According to RPBE on rescaled r2SCAN geometries, an additional B atom in a-Ti₆₀Ni₄₀ (ensemble average over cells, no zero-point contribution) (remark: not checked against measurements; the chain of hops may not join up in DFT; a learned potential made the glass) has an activation energy of permeation per atom, relative to α-rhombohedral B of 0.35 eV.

According to DFT (r2SCAN), an additional He atom in a-Ti₃₅Si₂₂N₄₃ (one simulation cell, top saddle of the lowest-energy percolating diffusion path, with Ti at 1.93 Å, Ti at 2.21 Å and N at 2.25 Å, ZPE neglected) (remark: not checked against measurements; for H in metallic glasses such barriers are mostly above the measured ones; a learned potential made the glass) has an apparent activation energy of He permeation per atom, gas-phase reference of 2.68 eV.

At the RPBE on rescaled r2SCAN geometries level, an extra N atom in amorphous Ru70Ta30 (in one cell, at the highest saddle of the easiest endless path, with nearby atoms Ru 1.94, Ru 2.00, Ru 2.00, Ta 2.27, Ta 2.46, Ta 2.60 Å away, without zero-point energy) (remark: not checked against measurements; for H in metallic glasses such barriers are mostly above the measured ones; a learned potential made the glass) shows an activation energy for permeation per atom relative to N₂ gas of 1.02 eV and an activation barrier for diffusion of 1.64 eV.

At the RPBE on rescaled r2SCAN geometries level, an additional H atom in a-W₂C (one supercell, highest-energy transition state of the easiest percolating path, with W atoms at 1.75, 1.84 and 2.12 Å, ZPE not included) (remark: not checked against measurements; for H in metallic glasses such barriers are mostly above the measured ones; a learned potential made the glass) shows an activation energy for permeation per atom relative to H₂ gas of 0.95 eV and an activation barrier for diffusion of 0.79 eV.

According to PBEsol on rescaled r2SCAN geometries, an additional Cl atom in a-Ta₄N (in one cell, at the highest saddle of the easiest endless path, with nearby atoms Ta 2.47, Ta 2.47, Ta 2.49, Ta 2.51, Ta 2.62, Ta 2.98 Å away, without zero-point energy) (remark: not checked against measurements; for H in metallic glasses such barriers are mostly above the measured ones; a learned potential made the glass) has an activation energy for permeation per atom relative to Cl₂ gas of 1.98 eV.

At the RPBE on rescaled r2SCAN geometries level, an extra O atom in amorphous Ni50Ta50 (in one cell, at the highest saddle of the easiest endless path, with nearby atoms Ni 1.88, Ta 2.05, Ta 2.07, Ta 2.15, Ta 2.59 Å away, without zero-point energy) (remark: not checked against measurements; for H in metallic glasses such barriers are mostly above the measured ones; a learned potential made the glass) shows an activation energy Q_p for permeation from gaseous triplet O₂ on a per-atom basis of -1.31 eV and an activation barrier for diffusion of 1.81 eV.

At the PBEsol on rescaled r2SCAN geometries level, an additional C atom in a-Ta₄N (in one cell, at the highest saddle of the easiest endless path, with nearby atoms Ta 2.03, Ta 2.04, Ta 2.25, Ta 2.26, Ta 2.28 Å away, without zero-point energy) (remark: not checked against measurements; for H in metallic glasses such barriers are mostly above the measured ones; a learned potential made the glass) shows an activation energy of permeability per atom relative to diamond of 0.71 eV.

According to PBEsol on rescaled r2SCAN geometries, an additional S atom in a-Ti₃₅Si₂₂N₄₃ (in one cell, at the highest saddle of the easiest endless path, with nearby atoms Ti 2.26, Ti 2.28, Ti 2.33, Ti 2.33, N 2.38, Ti 2.38 Å away, without zero-point energy) (remark: not checked against measurements; for H in metallic glasses such barriers are mostly above the measured ones; a learned potential made the glass) has an activation energy Q_p for permeation from gaseous triplet S₂ on a per-atom basis of 1.87 eV.